Computed values

Q: What does HSE06 on r2SCAN geometries give for an O atom (bonded to 4 In; 2.82 Å from the defect) at an O vacancy holding one H (charge +1; as H on metal; the missing O was bonded to 3 In; nearest metals In at 2.2 Å, In at 2.2 Å, In at 3.0 Å, Zn at 3.2 Å and In at 3.7 Å) in low-density amorphous InGaZnO4 (4.75 g/cm³) (remark: such values missed their lab check; a learned potential made the glass)?
A: The quadrupole coupling C_Q of ¹⁷O is 2.02 MHz.

Task: estimate the r2SCAN with semicore states result for an O atom (bonded to 1 Ga and 3 Zn at 1.85 to 2.07 Å) in amorphous InGaZnO_x (In/Ga/Zn molar ratio 1/1/4) (pristine structure from quench run 1) (remark: such values missed their lab check; a learned potential made the glass).
Answer: quadrupole coupling C_Q of ¹⁷O -2.43 MHz

Q: What does DFT (r2SCAN) give for an O atom (bonded to 4 Ga; to 3 Ga without the defect; 3.13 Å from the defect) at an O vacancy holding two H (charge 0; as two H on metals; the missing O was bonded to 3 Ga; nearest metals Ga at 1.8 Å, Ga at 1.8 Å, Ga at 2.5 Å, Ga at 3.1 Å and Ga at 3.5 Å) in amorphous Ga2O3 (remark: such values missed their lab check; a learned potential made the glass; the sign means little, as η is near 1)?
A: The quadrupole coupling C_Q of ¹⁷O is -2.26 MHz and the field-gradient asymmetry η is 0.90.

Q: What does LAK on r2SCAN geometries give for an O atom (bonded to 2 In, 1 Ga and 1 Zn at 1.88 to 2.29 Å) in amorphous InGaZnO_x (In/Ga/Zn molar ratio 2/1/1) (pristine structure from quench run 2) (remark: such values missed their lab check; a learned potential made the glass)?
A: The quadrupole coupling C_Q of ¹⁷O is 2.72 MHz.

Task: estimate the DFT (r2SCAN) result for an O atom (bonded to 3 Ga at 1.84 to 1.98 Å) (the highest in coupling of 4 such) in In-Ga-O in the amorphous phase (In:Ga at. ratio 1:5) (pristine structure from quench run 1) (remark: such values missed their lab check; a learned potential made the glass).
Answer: quadrupole coupling C_Q of ¹⁷O 6.25 MHz and field-gradient asymmetry η 0.23

Q: What does DFT (r2SCAN) give for an O atom (bonded to 2 In and 1 Ga; 3.35 Å from the defect) at an O vacancy (charge +2; the missing O was bonded to 4 In; nearest metals In at 2.3 Å, In at 2.3 Å, In at 2.6 Å, In at 2.6 Å and In at 3.3 Å) in amorphous InGaZnO_x (In/Ga/Zn molar ratio 4/2/3) (remark: such values missed their lab check; a learned potential made the glass)?
A: The quadrupole coupling C_Q of ¹⁷O is 4.69 MHz and the field-gradient asymmetry η is 0.35.

Task: estimate the HSE06 on r2SCAN geometries result for an O atom (neighbours Ga at 1.85 Å (which has 4 O), Ga at 1.86 Å (4 O), In at 2.13 Å (5 O); 3.92 Å from the defect) at an O vacancy (charge 0; the missing O was bonded to 1 In and 3 Ga; nearest metals In at 1.8 Å, Ga at 2.0 Å, Ga at 2.3 Å, Ga at 2.3 Å and Zn at 3.5 Å) in amorphous InGaZnO_x (In/Ga/Zn molar ratio 2/3/1) (remark: such values missed their lab check; a learned potential made the glass).
Answer: quadrupole coupling C_Q of ¹⁷O 5.84 MHz and field-gradient asymmetry η 0.40

Q: What does DFT (r2SCAN) give for an O atom (bonded to 1 In, 1 Ga and 1 Zn; 3.62 Å from the defect) at interstitial H (charge -1; as a hydroxyl; nearest metals Zn at 2.3 Å, In at 2.6 Å, In at 2.8 Å, Zn at 2.9 Å and In at 2.9 Å) in amorphous In-Ga-Zn oxide (In:Ga:Zn = 5:1:6) (remark: such values missed their lab check; a learned potential made the glass; it may ionize in a larger cell; metals trap two of the electrons, and in HSE06 such forms are almost never as stable as charge +1)?
A: The quadrupole coupling C_Q of ¹⁷O is 4.93 MHz and the field-gradient asymmetry η is 0.78.